Simulation summary

BF3 adsorbate on Mo(111) / detailed balance with unit sticking on rev-vdW-DF2 (remark: this method missed its lab check on binding energies) / base-10 logarithm of the desorption rate constant in s⁻¹ at 200 °C: 4.1 / base-10 logarithm of the desorption rate constant in s⁻¹ at 300 °C: 6.2 / base-10 logarithm of the desorption rate constant in s⁻¹ at 400 °C: 7.6
NHNH adsorbate on Ru(0001) / detailed balance with unit sticking on rev-vdW-DF2 (remark: this method missed its lab check on binding energies) / base-10 logarithm of the desorption rate constant in s⁻¹ at 200 °C: -9.6 / base-10 logarithm of the desorption rate constant in s⁻¹ at 300 °C: -4.9 / base-10 logarithm of the desorption rate constant in s⁻¹ at 400 °C: -1.7
SiF3I(ads) on hex. MoSi2(10-11) (Si-term.) / detailed balance with unit sticking on r2SCAN+rVV10//rev-vdW-DF2 (remark: the same calculation in rev-vdW-DF2 missed its lab check on binding energies) / base-10 logarithm of the desorption rate constant in s⁻¹ at 200 °C: 12.8 / base-10 logarithm of the desorption rate constant in s⁻¹ at 300 °C: 13.3 / base-10 logarithm of the desorption rate constant in s⁻¹ at 400 °C: 13.6